Calculated properties

Task: estimate the HSE06 on r2SCAN geometries result for an In atom (neighbours O at 2.05, 2.07, 2.25, 2.41 and 2.53 Å; nearest metal In at 3.34 Å; 1.97 Å from the defect) at an O vacancy (charge +1; the missing O was bonded to 2 In and 1 Ga; nearest metals In at 1.9 Å, In at 2.0 Å, Ga at 2.6 Å, Ga at 2.7 Å and In at 3.5 Å) in a-InGaZnO₄ (remark: a learned potential made the glass).
Answer: local s spin magnetization inside the PAW sphere 0.061 electrons, p contribution to the atom's net spin in its projector augmented-wave (PAW) sphere 0.051 electrons and d-projected spin population within the atomic PAW sphere 0.010 electrons

Q: What does RPBE + transition-state theory with r2SCAN vibrations give for Os₂Al₃ (I4/mmm) (stoichiometric crystal) (remark: the same calculation in r2SCAN missed its lab check on diffusion in compounds; uses lower magnetic states in which it wasn't relaxed; a lower path may exist)?
A: The activation energy for net-transport (non-tracer) diffusion of Al in the basal plane at 300 °C is 3.04 eV, the lg(D_⊥c/(cm²/s)) of Al, net-transport non-tracer diffusivity, T = 100 °C is -42.4, the lg(D_⊥c/(cm²/s)) of Al, net-transport non-tracer diffusivity, T = 300 °C is -28.0 and the lg(D_⊥c/(cm²/s)) of Al, net-transport non-tracer diffusivity, T = 400 °C is -24.1.

Q: What does DFT (r2SCAN) give for the F_Al–H_i pair (with F off-center) in Al (Fm-3m) (108-site supercell, 2.56 Å apart, sharing no host neighbours, F beside 3 Al, H beside 3 Al)?
A: The minimum H-Al distance is 1.83 Å.

Task: estimate the ωB97M-V//ωB97X-D3(BJ) result for the splitting of V(SH)₃⁺ in vacuum into neutral V(SH)₂ and the SH cation (remark: not checked against measurements; unsure, as CCSD(T) disagrees).
Answer: dissociation energy at 0 K 4.68 eV

Task: estimate the RPBE + defect scattering theory result for off-center Hf on Si's site in HfSi2 (Cmcm) (the 4c Si site whose nearest neighbor is Si at 2.39 Å) (remark: not checked against measurements).
Answer: Tr(Δρ_0)/(3c) (c → 0) 29.6 μΩ cm per at.%

Task: estimate the hybrid DFT (HSE06) result for oxygen vacancy near the a-Al₂O₃/a-InGaZn₄O₇ interface (5.2 Å into the amorphous Al2O3 from interface 1, total charge +2, reaction: H in the O vacancy + H on a nearby anion → the vacancy + H2) (remark: one path at one site in one model; an end point may not be fully relaxed; may include a change elsewhere in the stack; the path dips below its end; the reactants have a lower arrangement; the products have a lower arrangement; not checked against measurements).
Answer: reaction energy -0.18 eV

Q: What does r2SCAN+rVV10 give for an anatase cell of 16 TiO₂ units with 1 Be and 2 Ta occupying Ti positions (lowest arrangement found, stress-free, space group P1, the ideal anatase cell's axes a ≤ b) (remark: not checked against measurements; the cell is polar, so this may be a frozen ferroelectric's response; includes local shifts around the defects)?
A: The polarization P from ionic displacements and formal charges is 6.2 μC/cm2.

Q: What does transition-state theory with Eckart tunneling on ωB97M-V//ωB97X-D3(BJ) (ωB97X-V for some structures) give for the gas-phase reaction MoOF4 + cyclo[NHSiH2NHSiH2] → MoO(cyclo[NSiH2NHSiH2])F3 + HF (second reactant: a molecular model of a silazane ring of two Si; surface modeled: silicon nitride) (remark: not checked against measurements; a structure keeps a stray imaginary mode)?
A: The log10 of the bimolecular rate constant in cm³/(molecule·s) at 100 °C (high-pressure limit) is -17.6, the log10 of the bimolecular rate constant in cm³/(molecule·s) at 200 °C (high-pressure limit) is -17.0, the log10 of the bimolecular rate constant in cm³/(molecule·s) at 300 °C (high-pressure limit) is -16.6 and the log10 of the bimolecular rate constant in cm³/(molecule·s) at 400 °C (high-pressure limit) is -16.3.

Task: estimate the PBEsol on r2SCAN geometries result for an interstitial In atom in a-SiO₂ with an OH:Si ratio of 1:6 (Fermi level at mid-gap) (remark: not checked against measurements; the glass is a bond-switching model).
Answer: energetically favoured charge state 1 e

Q: What does r2SCAN+rVV10 give for a free-standing (0001) film of 4 cation layers cut from layered hexagonal (P63/mmc) GaN (indexed on a 3.3 × 3.3 × 4.7 Å cell, bare) (remark: not checked against measurements)?
A: The layer-averaged cation Bader charge (cation layer 1, numbered from the side with the higher vacuum level) is 1.62 e, the layer-averaged cation Bader charge (cation layer 2, numbered from the side with the higher vacuum level) is 1.67 e, the layer-averaged cation Bader charge (cation layer 3, numbered from the side with the higher vacuum level) is 1.67 e and the layer-averaged cation Bader charge (cation layer 4, numbered from the side with the higher vacuum level) is 1.62 e.

Q: What does DFT (r2SCAN) give for F_O in a-In₂O₃ (charge +1, as a fluoride ion, with F bonded to In at 2.24 Å, In at 2.28 Å, In at 2.40 Å) (remark: a learned potential made the glass)?
A: The harmonic frequency of the defect's highest localized mode with the host clamped is 295 1/cm and the Bader partial charge on that fluorine is -0.81 e.

Q: What does detailed balance with unit sticking on optB88-vdW//rev-vdW-DF2 give for CH₂NH on the Si-terminated (10-12) surface of NbSi₂ (remark: the same calculation in rev-vdW-DF2 missed its lab check on binding energies)?
A: The log10(k_des/s⁻¹) at 200 °C is -1.2, the log10(k_des/s⁻¹) at 300 °C is 2.1 and the log10(k_des/s⁻¹) at 400 °C is 4.4.

Q: What does ωB97M-V//ωB97X-D3(BJ) give for the gas-phase dissociation CoH2 → CoH + H (remark: not checked against measurements)?
A: The bond dissociation energy D_0 is 2.35 eV.

Task: estimate the ωB97X-D3(BJ) result for gaseous SbO2⁺ (triplet, cation of: antimony dioxide) (remark: a ground state's spin is unsure).
Answer: Hirshfeld charge on Sb 1.11 e, charge on each oxygen atom by Hirshfeld partitioning -0.06 e, Hirshfeld spin density on Sb 0.03 and Hirshfeld spin population on each O atom 0.98

Q: What does r2SCAN+rVV10//rev-vdW-DF2 give for the elementary step Al(CH₃)Cl₂* + * → AlCl₂* + CH₃* on Ru(0001) (remark: the same calculation in rev-vdW-DF2 missed its lab check; a bond is so stretched that an adsorbate may be little more than its pieces; no saddle, as the path falls straight to the products)?
A: The barrier along the proposed path, relative to the adsorbed reactant is 0.17 eV.

Q: What does r2SCAN ΔSCF give for a Zn atom (neighbours O at 1.93, 1.95 and 2.07 Å; H at 1.77 Å; nearest metal Zn at 2.96 Å; 1.77 Å from the defect) at an O vacancy holding one H (charge +1; as H on metal; the missing O was bonded to 3 In and 1 Zn; nearest metals Zn at 2.0 Å, In at 2.1 Å, In at 2.2 Å, In at 2.7 Å and Zn at 2.8 Å) in a-InZnO (In:Zn = 1:3) (remark: not checked against measurements; a learned potential made the glass; without the cell's charged background, about 0.2 eV higher per unit of positive charge)?
A: The Zn 2p core-level binding energy shift relative to the Zn average in the defect-free film is 0.20 eV.

Task: estimate the r2SCAN+rVV10 result for the etch step (*O)3SiF + FNO(g) → (*O)2SiF2 + *ONO (FNO breaking the Si-O back bond) on amorphous SiO₂ with a surface OH density of 4.1 nm⁻² (at the Si that starts bonded to F at 1.58, O at 1.60, O at 1.61 and O at 1.63 Å, whose 1.60 Å bond breaks, 1.45 nm² cell) (remark: one patch of a glass that a learned potential made; one site of one small amorphous model; the reference surface relaxed to a lower form; the surface is metastable, as it has a lower form).
Answer: d(Si–F) of the new bond in the product 1.57 Å and d(O–N) of the new bond in the product 1.64 Å

Q: What does ωB97X-D3(BJ) give for gaseous IrO2Br⁻ (doublet, anion of: bromodioxoiridium)?
A: The Hirshfeld charge on Ir is 0.16 e, the charge on each oxygen atom by Hirshfeld partitioning is -0.42 e, the Hirshfeld charge on Br is -0.32 e, the Hirshfeld spin density on Ir is 0.56, the Hirshfeld spin population on each O atom is 0.23 and the Hirshfeld spin density on Br is -0.01.

Task: estimate the r2SCAN+rVV10 result for a pristine free-standing h-BN monolayer with one He atom on its surface (remark: r2SCAN+rVV10 missed its lab check on the few such cases measured).
Answer: relative energy of the membrane-crossing TS (free gas + sheet = 0) 9.18 eV, physical adsorption energy (negative = energetically favorable) -0.015 eV and translocation barrier measured from the physisorption minimum 9.20 eV

Task: estimate the a mean-field microkinetic model on r2SCAN+rVV10//rev-vdW-DF2 (worse than guessing on published processes) result for thermal ALD of Ni2Si on Ni-terminated δ-Ni2Si(100) (axes b < a < c) from Ni(iPr-dad)2, then Si2Cl6, then H2 (doses: 10 Pa for 2 s then 100 Pa for 10 s then 100 Pa for 10 s, with 5 s purges, iPr-dad: 1,4-diisopropyl-1,4-diazabutadiene) (remark: this model missed its lab check; growth from the precursor alone may be false; the model has no sink for the precursor's carbon, so any that stays limits growth; some by-products' volatility is assumed; unlimited, CVD-like growth from an endless supply of gas, with solid C favoured; the precursor alone deposits more if its residues can form a compound; may be a numerical spike).
Answer: net Ni growth per cycle at 300 °C 3.1 atoms/nm² and net Si growth per cycle at 300 °C 1.6 atoms/nm²

Task: estimate the B2GP-PLYP-D3(BJ)//ωB97X-D3(BJ) result for the dissociative attachment process e + BH(OH)₂ → H⁻ + B(OH)₂ in the gas phase (remark: not checked against measurements).
Answer: thermochemical threshold at 0 K 3.94 eV

Q: What does transition-state theory on r2SCAN+rVV10 give for the reaction SiH4(g) → SiH3* + H* (dissociative adsorption) at the two atoms of one dimer (bare Si and bare Si) on clean Si(001)-2×1, with one P atom just under the site (2.36 nm² cell) (remark: this method missed its lab check on barriers)?
A: The log₁₀ of the first-order rate constant for reaction from the adsorbed state, in s⁻¹, at 800 °C is 10.9 and the log₁₀ of the first-order rate constant for reaction from the adsorbed state, in s⁻¹, at 1000 °C is 11.0.

Task: estimate the r2SCAN + one-dimensional multiphonon theory with HSE06 coupling result for interstitial C in beta-Ga2O3 (C2/m) (net spin 0 μB at charge 0 and 1 μB at charge -1, in a metastable form at charge 0) (remark: a lower electronic state was found; one vibration describes it poorly; the host also self-traps holes; other routes probably dominate; such values missed their lab check badly, and real capture can be far faster).
Answer: direct multiphonon hole capture cross-section at 300 K, charge state -1 2.2e-18 cm²

Task: estimate the r2SCAN+rVV10 result for the etch step (*Si)2(*SiH)SiH + H2O(g) → (*Si)2SiH(OH) + *SiH2 (H2O breaking the Si-Si dimer bond) on Si(100) 2×1 with both atoms of every dimer bearing one H (1.18 nm² cell).
Answer: Si-O separation at the saddle point (bond formed in the reaction) 1.92 Å, Si-H separation at the saddle point (bond formed in the reaction) 2.28 Å, O-H separation at the saddle point (bond broken in the reaction) 1.00 Å, Si–Si distance at the saddle point, bond broken by the reaction 3.05 Å and lower bound on the imaginary frequency of the transition state 234 1/cm

Task: estimate the harmonic transition-state theory on rev-vdW-DF2 result for the reaction Ru(acac)(CO)2* → Ru(CO)2* + acac* on Ru/Si-terminated CsCl-type RuSi(110) (acac: acetylacetonate) (remark: this method missed its lab check on barriers; the saddle is mainly another motion than the bond's breaking).
Answer: decadic logarithm of the forward rate coefficient in s⁻¹ at 200 °C -1.9, decadic logarithm of the forward rate coefficient in s⁻¹ at 300 °C 0.7, decadic logarithm of the forward rate coefficient in s⁻¹ at 400 °C 2.6 and log10 k_b (s⁻¹ per site, unit coverages) at 300 °C 3.8

Q: What does hybrid DFT (HSE06) give for interstitial-type O defect near the boundary of non-crystalline Al₂O₃ on non-crystalline InGa₃Zn₂O₈ (2.9 Å into the amorphous Al2O3 from interface 2, bonded to 4 Al at charge +2, bonded to 3 Al at charge -2, Fermi level at the VBM of amorphous InGa3Zn2O8, against O2 molecules) (remark: one site in one model; not checked against measurements)?
A: The ΔH_f (q = +1) is 0.58 eV, the ΔH_f (q = 0) is 1.06 eV, the ΔH_f (q = -1) is 3.15 eV and the ΔH_f (q = -2) is 5.01 eV.

Task: estimate the rev-vdW-DF2//r2SCAN+rVV10 result for tetrakis(dimethylamido)molybdenum adsorbed on a full inhibitor layer of butanethiol (bound by BuSH → C4H9S* + ½ H2; 5.9 per nm²), less one molecule per cell, on bare Mo(110) (1.54 nm² cell) (remark: not checked against measurements; its electronic state is in doubt).
Answer: molecular ΔE_ads (negative for binding) -0.54 eV

Q: What does optB88-vdW//rev-vdW-DF2 give for the reaction cyclo[C(CHC)CHCHCHCH]* → CHCHCHC(CH)CHC* on Rh(111) precovered with 3.0 I per nm² (1.01 nm² cell) (remark: the same calculation in rev-vdW-DF2 missed its lab check on clean surfaces' barriers)?
A: The activation energy (E_a) relative to the adsorbed reactant state is 1.39 eV, the reverse activation barrier from the adsorbed product is 0.44 eV and the E_TS(covered) − E_TS(clean), both relative to the gas phase is 0.55 eV.

Q: What does PBEsol (partly with r2SCAN force constants) + T-matrix and Boltzmann transport give for Y on In's site in zinc-blende InAs (F-43m) (neutral, 1e20 defects/cm³, 300 K, relaxation-time approximation) (remark: the same calculation in r2SCAN missed its lab check; the host's gap nearly or wholly closes in this functional)?
A: The vibrational frequency below which modes carry 50% of the phonon heat flux is 0.87 THz and the phonon mean free path ℓ at which the normalised accumulated κ is 50% is 180 nm.

Task: estimate the RPBE//r2SCAN+rVV10 result for the reaction Sn (second layer) + Si (top layer) → Sn (top layer) + Si (second layer) (direct exchange between the top two layers; the two bonded atoms swap places directly, with no adatom or vacancy to help) on strained Si(001)-2x1:Cl (+1.5% in-plane, negative for compression) (2.44 nm² cell) (remark: not checked against measurements).
Answer: activation energy barrier (E_a) 3.06 eV and barrier for the reverse reaction 3.08 eV

Q: What does ωB97M-V//ωB97X-D3(BJ) give for gaseous WF3Cl2 (name: dichlorotrifluorotungsten)?
A: The W 5d character of the vertically ionized orbital is 60 %, the Cl 3p character of the vertically ionized orbital is 25 %, the F 2p character of the vertically ionized orbital is 10 %, the share of the vertical-ionization hole orbital not accounted for by the isolated atoms' occupied shells is 4 % and the root-mean-square orbital radius r_rms of the electron removed by vertical ionization is 1.6 Å.

Q: What does r2SCAN+rVV10 with HSE06 band edges give for a chromium atom occupying a molybdenum lattice site in rhombohedral MoS₂ (in the growth that favours it most, with chemical potentials relative to the elements of -2.66 eV for Cr and -2.97 eV for Mo) (remark: not checked against measurements)?
A: The ΔE_f(q = 0) with the Fermi energy at the VBM is 0.84 eV, the ΔE_f(q = -1) with the Fermi energy at the VBM is 1.89 eV, the ΔE_f(q = -2) with the Fermi energy at the VBM is 3.47 eV and the formation energy with the Fermi level at midgap is 0.84 eV.